First-principles data

- ordered Ga0.2Al0.8N in I-4, at 2.5 GPa: HSE06 calculated bandgap energy 4.63 eV
- intermetallic CaNiCu4 in P-6m2: SevenNet-0 (machine-learned potential) bulk modulus B 102 GPa
- TiRuFeGe (titanium ruthenium iron germanide) in F-43m, +1.5% uniaxial strain along [001]: HISS calculated bandgap energy 1.67 eV
- intermetallic RhAl3 in Pm-3n: PBEsol (remark: without LO-TO splitting) highest optical phonon frequency at Γ 576 cm⁻¹
- KInSiGeO6 in C2: r2SCAN (remark: doubtful) hole effective mass (harmonic mean over directions) 3.853 m0
- LaCuP in I41md: PET-MAD-S 1.6 (machine-learned potential) formation enthalpy -1.12 eV per atom
- intermetallic Hf2ZrZn3Al6 in C2/m: r2SCAN+rVV10 formation enthalpy -0.46 eV per atom
- VTiCSi in P-3m1: PET-OMAD-S (machine-learned potential) volume per atom 11.8 Å^3/atom
- intermetallic CaMgSn in P6_3mc: PET-OMAD-S (machine-learned potential) bulk modulus B 39 GPa
- intermetallic NaSrZnBi in F-43m, on the lattice of NaSrHgBi: LDA calculated direct gap Eg,dir 0.242 eV
- SnTi2O (tin titanium oxide) in Cmmm: PBEsol formation enthalpy -1.29 eV per atom
- NaK3Se4O10 in Pm: SG4 mean high-frequency relative permittivity 2.989, long-wavelength refractive index n∞ averaged over polarisation directions 1.729